r²SCAN predicts that CuBiIO₆ [#15] has a ΔE to next VB (same spin) of 0.35 eV.

r²SCAN gives CeTh2N4 [Pbam] an electron DOS mass m_de of 3.6 m0, an effective conduction band density of states (300 K) of 1.7e+20 per cm³, a splitting between the lowest and second-lowest conduction bands of 0.00 eV, a hole effective mass m_h* of 1.6 m0, a hole DOS effective mass of 3.6 m0 and an effective density of states in the valence band at 300 K of 1.7e+20 per cm³.

r²SCAN+rVV10 predicts that Pb₉O₄Br₁₀ [#85] has a formation energy relative to the convex hull of 0.0 meV per atom, a cohesive energy of 3.54 eV atom⁻¹, a volumetric mass density of 7.25 g/cm3 and a DFT+SOC formation energy of -1.081 eV atom⁻¹.

r²SCAN predicts that VSb₂ [#12] has a plasma frequency ω_p of 1.03 eV, a square root of the mean-square Fermi velocity of 2.13 ×10⁵ m/s, a bulk resistivity × electron mean free path of 106 ×10⁻¹⁶ Ω m², a minimum unscreened plasma frequency of 0.61 eV, a largest principal value of ω_p of 1.26 eV and a best-axis ρλ of 73.7 ×10⁻¹⁶ Ω m².

r²SCAN predicts that InRu₅Zr₂Si₂ [#127] has a ⟨q_Bader⟩(Zr) of 1.74 e, a ⟨q_Bader⟩(Ru) of -1.07 e, a ⟨q_Bader⟩(In) of 0.41 e and a ⟨q_Bader⟩(Si) of 0.73 e.

r²SCAN+U shifted to the HSE06 gap gives CrTlP₂O₇ [#14] a refractive index at 589 nm in a direction 37° from the a axis of 1.80, a refractive index at 589 nm at 53° to the c axis of 1.81 and a refractive index along the b axis at 589 nm of 1.81.

r²SCAN predicts that GaAu₃La₂ [#44] has a per-atom electron population of the occupied La(5d) states of 2.1, an occupied La 5d band center relative to the Fermi level of -2.58 eV, a per-atom electron population of the occupied La(4f) states of 0.2, an occupied La 4f band center relative to the Fermi level of -2.07 eV, a per-atom electron population of the occupied Au(5d) states of 9.6 and an occupied Au 5d band center relative to the Fermi level of -4.96 eV.

r²SCAN gives NbTiBi₃O₉ [#4] a G-modulus of 53.6 GPa, an E-modulus of 130 GPa, a ν of 0.21, a volumetric mass density of 8.11 g/cm3, an incompressibility K of 73.2 GPa and a universal anisotropy index A^U of 0.41.